Calculated properties

r²SCAN+rVV10 run on hydroxylated monoclinic HfO2(-111), with 2.3 terminal OH and 2.3 bridging OH per nm², band of the torsion of OH bonded to Hf (mixed with the bend of OH bonded to two Hf; one mode per cell) at the reacting site after the step (O)2HfCl2* + H2O → (O)2HfCl(OH)* + HCl (earlier: HfCl4 binds at O-H and loses Cl as HCl, then the grafted group loses Cl as HCl to another O-H), 1.3 nm² cell (remark: such values missed their lab check in r2SCAN+rVV10; the product may have lower forms) finished: harmonic vibrational frequency = 520 cm⁻¹, harmonic wavenumber with deuterium substituted for hydrogen = 398 cm⁻¹
LDA run on ZrO2 (polar orthorhombic Pca2₁) doped with Sr on 3.12% of the cation sublattice and charge-balanced by vacancies on 1.56% of O sites, ε = 0% (biaxial), (111) film, Zr31SrO63 SQS supercell, uniform P reversal, oxygen moving across the cation planes via a Pbcm structure (remark: the same calculation in r2SCAN+rVV10 missed its lab check; real films switch at far lower fields) finished: forward intrinsic coercive field (maximum-slope estimate from the switching path) = 17.2 MV/cm, intrinsic Ec from the steepest slope of the path (backward) = 15.4 MV/cm
a collision-limit estimate on ωB97M-V//PBE0-D3(BJ) run on gas-phase reaction BCl2(dmp) → BCl2 + dmp, dmp: 3-dimethylaminopropyl (remark: not checked against measurements) finished: common logarithm of an upper bound on the high-pressure-limit rate constant in s⁻¹ at 200 °C = -37.7, common logarithm of an upper bound on the high-pressure-limit rate constant in s⁻¹ at 300 °C = -27.3, common logarithm of an upper bound on the high-pressure-limit rate constant in s⁻¹ at 400 °C = -20.0
r²SCAN-D4//ωB97X-D3(BJ) run on the gas-phase dissociative electron attachment e⁻ + MoCl3(OtBu) → MoCl3⁻ + OtBu (remark: not checked against measurements) finished: 0 K thermochemical limit for the reaction = 1.25 eV
r²SCAN+rVV10 run on amorphous phase of Sc2O3, reaction Sc-O + H2O → Sc-OH + H-O of one molecule with one Sc-O bond, for one 2.14 Å bond chosen as representative, with 6 O around the Sc under attack and 4 Sc around the leaving O, at 97°, 98° and 118° to the bond (remark: barely checked against measurements; a learned potential made the glass; other bonds change too; probably about 0.2 eV too low, to judge by coupled cluster on molecules; the search is unsure in glasses with a metal; the attacked bond doesn't fully break) finished: TS energy (relative to the isolated molecule and bare glass) = 1.58 eV, activation barrier ΔE‡ referenced to the molecule's most stable precursor state at the bond = 0.19 eV
HSE06 (relaxed in HSE06) run on interstitial hydrogen in low-density amorphous InGaZnO4 (5.53 g/cm³), 168-atom cell, configuration 5, Fermi energy at the conduction band edge, ½H2 reference (remark: a learned potential made the glass; the activation energy is too high, to judge by measurements) finished: E_f + Em (lowest formation energy, long-range migration barrier), q = +1 = 0.30 eV
r²SCAN+rVV10 run on uncovered Ir(111) surface, reaction AlMe2(OiPr) → AlMe(OiPr)* + Me* (dissociative adsorption), 1.02 nm² surface cell (remark: not checked against measurements) finished: ΔE_ads before reaction (negative if bound) = -2.91 eV, energy of the product relative to the separated reactants = -2.88 eV, reaction energy for the lowest-energy site found, from separated reactants to product = -3.09 eV
LAK on r²SCAN geometries run on a-In–Ga–Zn–O with cation ratio In:Ga:Zn = 1:3:6, Zn atom (neighbours O at 1.94, 1.96, 1.99 and 2.03 Å; H at 1.81 Å; nearest metal Zn at 2.84 Å; 1.81 Å from the defect) at interstitial H (charge 0; as H on metal; nearest metals Zn at 1.8 Å, Zn at 2.4 Å, Ga at 2.7 Å, Ga at 2.8 Å and In at 3.3 Å) (remark: a learned potential made the glass; the structure isn't a minimum in HSE06; this form is never the stable one in HSE06) finished: s-channel spin population in the atom's projector augmented-wave sphere = -0.012 electrons, p component of the local spin magnetization in the PAW sphere = -0.003 electrons, local d spin magnetization in the PAW sphere = 0.076 electrons
harmonic transition-state theory on optB88-vdW//rev-vdW-DF2 run on C–O bond cleavage in chemisorbed CO, leaving C and O adatoms on Mo(111) (remark: the same calculation in rev-vdW-DF2 missed its lab check on barriers) finished: log10 of the rate constant of the forward reaction in s⁻¹ at 200 °C = 6.4, log10 of the rate constant of the forward reaction in s⁻¹ at 300 °C = 7.5, log10 of the rate constant of the forward reaction in s⁻¹ at 400 °C = 8.3, log10(k_rev/s⁻¹) at 300 °C, per site at unit coverages = -0.1, log10 of the reactive uptake coefficient per gas-surface collision at T = 300 °C = 0.0
r²SCAN-D4//ωB97X-D3(BJ) run on the gas-phase dissociative electron attachment e⁻ + NClBr2 → NClBr⁻ (as loosely held pieces) + Br (remark: not checked against measurements) finished: 0 K thermochemical limit for the reaction = -1.32 eV
scalar-relativistic r²SCAN run on isolated neutral Tc–Lu atom pair, pair energy minus the sum of the isolated-atom energies, lowest state found (remark: not checked against measurements; r2SCAN's free Tc atom has a configuration that isn't the lowest in CCSD(T)) finished: two-body interaction energy at 1.8 Å separation = 0.155 eV, two-body interaction energy at 2 Å separation = -2.007 eV
transition-state theory on rev-vdW-DF2//r²SCAN+rVV10 run on a-Al2O3 slab with 7.2 surface OH per nm², reaction O-[C3H9Si]* + AlMe3 → O-AlMe2* + [C3H9Si]Me (AlMe3 = trimethylaluminium) at a full inhibitor layer of (dimethylamino)trimethylsilane (bound by SiMe3(NMe2) + H* → SiC3H9* + C2H7N; 2.7 per nm²), less one molecule per cell,, 1.11 nm² supercell, gas pressure 10 Pa (remark: not checked against measurements; from a constrained structure, not a true saddle; one patch of a glass that a learned potential made; the slab has a lower form; with estimated vibrations) finished: log10 of net reaction events per site per second at 150 °C, disregarding competing reactions = -11.4, log10 of net reaction events per site per second at 250 °C, disregarding competing reactions = -6.9, log10 of net reaction events per site per second at 350 °C, disregarding competing reactions = -5.6
RPBE//rev-vdW-DF2 run on splitting of CHOH* into CH* and OH* on the Al3Ti(110) surface with aluminum as the outermost layer (remark: not checked against measurements) finished: energy change of the surface reaction, each species adsorbed on its own = -1.83 eV
scalar-relativistic LDA run on isolated neutral Cl–K atom pair, pair energy minus the sum of the isolated-atom energies, lowest state found (remark: not checked against measurements) finished: two-body interaction energy at 0.45 Å separation = 1011.5 eV, two-body interaction energy at 0.5 Å separation = 763.1 eV, two-body interaction energy at 0.6 Å separation = 466.8 eV, two-body interaction energy at 0.7 Å separation = 307.6 eV, two-body interaction energy at 0.8 Å separation = 203.0 eV, two-body interaction energy at 0.9 Å separation = 130.9 eV
r2SCAN run on a-In–Ga–Zn–O with cation ratio In:Ga:Zn = 3:1:2, O atom (bonded to 1 In, 1 Ga and 1 Zn; 1.64 Å from the defect) at interstitial H (charge +1; as a hydroxyl; nearest metals Ga at 2.4 Å, In at 2.6 Å, In at 2.6 Å, Zn at 2.7 Å and In at 2.8 Å) (remark: not checked against measurements; a learned potential made the glass; without the cell's charged background, about 0.2 eV higher per unit of positive charge; with the core hole its sign may differ) finished: initial-state O 1s binding energy relative to the average for oxygen in the defect-free film = 0.47 eV, O 1s binding energy shift without final-state effects, relative to the same atom in the absence of the defect = 0.57 eV
r²SCAN+rVV10 run on one Hf atom on free-standing monolayer 1T-HfS2 with one S vacancy in the upper face, where it lands from above (remark: this method missed its lab check) finished: z − z_mid, with z_mid the mid-plane of the sheet = 2.25 Å